Simulation summary

compound  space group  system  measured  theory  remark  result
2H-WS2  P6_3/mmc  -  smallest direct gap = 1.98 eV (300 K, A exciton transition energy, exciton binding not added)  GFN1-xTB (tight binding)  doubtful: it relaxed to a cell whose proportions differ from the given one's by over 8%  calculated minimum direct band gap 2.151 eV
FrScTe2  P63/mmc  -  -  DFT-HSE06  -  calculated minimum direct band gap 1.970 eV; hole effective mass (harmonic mean over directions) 0.370 m_e; VRH shear modulus G 17.99 GPa; E_VRH 45.18 GPa; elastic tensor component C11 51.57 GPa; elastic tensor component C12 18.92 GPa
SnSi7  Cm  biaxially strained by +1.6% in the (001) plane  -  B3PW91  -  calculated minimum direct band gap 1.570 eV
Na4Au2PBi  Amm2  -  -  DFT-HSE06  -  calculated minimum direct band gap 0.715 eV
InGaPAs  Pmm2  -3.6% strain along the [001] axis, no transverse cell relaxation  -  DFT-r2SCAN  -  calculated minimum direct band gap 0.964 eV
AuAlS2  R-3m  -  -  HSE03+SOC  -  calculated minimum direct band gap 2.649 eV
MgSiO3 post-perovskite  Cmcm  [010] axis strained uniaxially by +1%  unstrained MgSiO3 (enstatite, Pbca): band gap = 8.8 eV (300 K, normal-incidence specular reflectance)  DFT-HSE06  -  calculated minimum direct band gap 6.946 eV
Zn3S2Se  I-4m2  biaxially strained by -0.5% in the (100) plane  -  DFT-PBEsol  -  calculated minimum direct band gap 1.712 eV